First-principles data

zinc-blende CdSe (space group F-43m, No. 216), temperature: 150
functional: r2SCAN+rVV10
lattice thermal conductivity along the most conductive direction at 150 K (BTE, r2SCAN): 18.66 W m⁻¹ K⁻¹
lattice contribution to the thermal conductivity at 150 K (directional average, single isotope per element, r2SCAN + BTE): 20.67 W m⁻¹ K⁻¹
four-phonon scattering rate of heat-carrying phonons normalized to their total rate at 150 K (Boltzmann equation, r2SCAN functional): 29.0 %
phonon MFP at 50% of cumulative κL at 150 K from the Boltzmann transport equation with r2SCAN: 382.6 nm
phononic thermal conductivity κph parallel to the crystallographic a axis at 150 K from the BTE at the r2SCAN level: 18.66 W m⁻¹ K⁻¹
κ_lat,b (150 K, BTE, r2SCAN): 18.66 W m⁻¹ K⁻¹